Computed values

| Crystal | Space group | Case | Theory | Remark | Result | lab value |
|---|---|---|---|---|---|---|
| LaNiBN | P4/nmm | Cu substituting for Ni, 1 in 8 | DFT-LDA | - | substitutional energy 0.9 eV | - |
| Ga2TeSe | P3m1 | sheet, 3 layers | PBE+D3(BJ) | doubtful | CBM depth below vacuum 4.4 eV | - |
| silver tin diselenide | R-3m | Sb dopant on a Sn site, 1 in 7 | rSCAN | doubtful: it includes the strain energy of another functional's geometry | substitutional energy 0.5 eV | - |
| BN | P-6m2 | - | GLLB-SC | - | electron band mass 0.85 mₑ | - |
| Mg3Zn3SSe5 | Cm | (010) surface, 18.5 Å film | r²SCAN | - | CBM depth below vacuum 3.8 eV | - |
| AuCrS2 | R-3m | - | GGA-PBE | - | calculated widest DOS gap near the Fermi level EF 0.609 eV; calculated HOMO-LUMO gap 0.609 eV | - |
| In3AlN4 | R3m | neutral vacant N site (site 3 of 4), 32-atom cell | GGA-PBE | - | greatest distance moved by any host atom 0.153 Å | - |
| Sn2PtSe6 | P-3m1 | Ga dopant on a Sn site, 1 in 8 | GGA-PBE | - | calculated HOMO-LUMO gap 0.000 eV | - |
| Li2NbBiO6 | R-3 | - | MACE-MPA-0 (machine-learned potential) | - | lowest zone-centre optic mode frequency (negative when imaginary) 118.7 cm-1 | - |
| NiAs-type CrSb | P63/mmc | (10-10) surface, 6.8 Å film | GGA-PBEsol | - | surface energy γ 1.2 J m⁻² | - |
| strontium hexaboride | Pm-3m | - | PET-MAD-S 1.6 (machine-learned potential) | - | cell volume per atom 10 Å3/atom | - |
| Be2BrCl3 | Cm | - | PBE+D3(BJ) | - | ⟨ε∞⟩ 2.752; directionally averaged long-wavelength refractive index 1.659 | - |
| Ti2TaNbO8 | Immm | - | MACE-MPA-0 (machine-learned potential) | - | G_Hill 78.00 GPa; Young's modulus E in the Hill approximation 206.6 GPa; max. Γ phonon freq. (computed cell) 608.9 cm-1; TiNbO4–TiTaO4 mixing energy (Cmmm endmembers as reference) -3.734 meV/atom; isotropic Poisson ratio (VRH) 0.324; polycrystalline P-wave velocity 7.071 km s⁻¹ | - |
| monteponite (cadmium oxide) | - | neutral Cd self-interstitial, 32-atom cell, O-rich | optB88-vdW | - | E_f 6.6 eV | - |
| CdMnSeTe(11-20) surface | R3m | 4.4 Å film | PET-OMat-S (machine-learned potential) | not the ground state | surface energy γ 0.2 J m⁻² | - |
| silver metagermanate(100) surface | Pmmn | 4.6 Å film | GGA-PBEsol | - | average distance from each atom to its closest neighbor 1.884 Å; extent of the slab's atomic coordinates along the surface normal 3.259 Å; shortest interatomic distance 1.717 Å | - |
| ZrSnS4 | P2/m | 2D form, 5 layers | rVV10 | - | work function Φ 6.5 eV | - |
| Ruddlesden–Popper Sr3Ti2O7 | I4/mmm | neutral vacant Sr site (12-fold site), 24-atom cell, from the pure elements | GGA-PBE | - | E_f 8.6 eV | - |
| magnesium metasilicate | C2/m | - | HSE06@PBE | - | calculated widest DOS gap near the Fermi level EF 6.576 eV; calculated HOMO-LUMO gap 6.576 eV | MgSiO3 (enstatite, Pbca): band gap 8.8 eV (300 K, normal-incidence specular reflectance) |
| Pt2TeSe3 | P2/m | - | PBE+D3(BJ) | - | mean separation ⟨d⟩ between tellurium and its 3 closest neighbors 2.647 Å | - |
| SnCuO2 | P4mm | 2D form, 1 layer | optB86b-vdW+U | - | work function Φ 5.6 eV | - |
| Ti2WAl9 | P4/mmm | neutral vacant Al site (site 4 of 4), 24-atom cell | GGA-PBEsol | - | mean radial displacement of the defect's first coordination shell (positive outward) -0.016 Å; greatest distance moved by any host atom 0.108 Å | - |
| Al3PAs2 | I-4m2 | neutral Al vacancy (next to 4 As), 30-atom cell | B3LYP | - | calculated widest DOS gap near the Fermi level EF 1.320 eV; calculated HOMO-LUMO gap 0.931 eV; total spin magnetic moment of the cell 2.998 Bohr magnetons; largest on-site spin moment 0.288 Bohr magnetons | - |
| BeFeNiSi | - | (110) film, about 8 Å thick, with Ga for the outermost Be | GGA-PBEsol | - | density of states N(E) averaged over approximately EF ± 0.2 eV 0.521 states/eV per atom; spin polarization ratio near the Fermi energy -7.26 % | - |